Calculated properties

a-Ga2O3, O atom (bonded to 3 Ga at 1.88 to 1.96 Å), no defects, quench #3 by r²SCAN (remark: such values missed their lab check; a learned potential made the glass) -> ¹⁷O NMR quadrupolar coupling parameter C_Q 6.09 MHz, electric field gradient asymmetry parameter 0.30
N-for-O substitution in amorphous Ga-Zn oxide with 2 Ga to every 1 Zn, at an O site with original Ga–O bonds of 1.85 and 2.03 Å and Zn–O bonds of 2.12 and 2.15 Å by HSE06 (remark: a learned potential made the glass; not checked against measurements, and a related check on crystals missed; the RPA puts such levels lower in energy; one site in one model; includes a lasting rearrangement of the glass) -> (+/-) thermodynamic transition level below the conduction band edge 1.24 eV
the gas-phase dissociative ionization e⁻ + GeF(dmamp) → GeF + dmamp⁺ (rearranged) + 2 e⁻, dmamp: 1-dimethylamino-2-methyl-2-propoxo by r2SCAN-D4//ωB97X-D3(BJ) (remark: not checked against measurements) -> thermochemical threshold Eth(0 K) 9.47 eV
H-saturated Si0.5Ge0.5(100)-(2×1) with one H per dimerized surface atom, band of the symmetric Hf-Cl stretch of Cl bonded to Hf (one mode per cell) at the reacting site after the step Si-H* + HfCl4 → Si-HfCl3* + HCl, A_cell = 1.2 nm² by PBEsol (remark: one random arrangement of the alloy; the product may have lower forms) -> mean length of the bonds involved in the stretch 2.300 Å